Simulation summary

[HSE12s+SOC] InTeS(010) slab in Cmcm, film thickness 13.8 Å: density of states within about 0.2 eV of the Fermi energy = 0.445 states/eV per atom
[SOGGA11] ZrVO4 in P2/c, neutral point defect v(Zr), 24-atom supercell, referenced to the pure elements (remark: doubtful: it includes the strain energy of another functional's geometry): formation energy = 5.7 eV
[r2SCAN-L] Mg2Ni3As in R-3m: density of states within about 0.4 eV of the Fermi energy = 0.498 states/eV per atom
[DD-RSH-CAM] ZnN6 in C2: computed widest band gap in the vicinity of the Fermi level = 7.525 eV, computed gap between the highest occupied and lowest unoccupied levels = 7.525 eV
[optPBE-vdW] BaZnAlSi2 in I-4m2, neutral point defect V(Ba), 25-atom supercell, referenced to the pure elements (remark: doubtful: it includes the strain energy of another functional's geometry): formation energy = 2.0 eV
[EV93] W2CoPt(100) slab in I4/mmm, film thickness 5.6 Å: work function φ = 4.0 eV
[DFT-r2SCAN] NbVO5 in P-1: mean nearest-neighbour (NN) distance of vanadium for a coordination number of 6 = 1.905 Å
[DFT-r2SCAN] Sc2W2C3 in P-1: cell length a = 3.183 Å, b = 5.454 Å, length of lattice vector c = 5.709 Å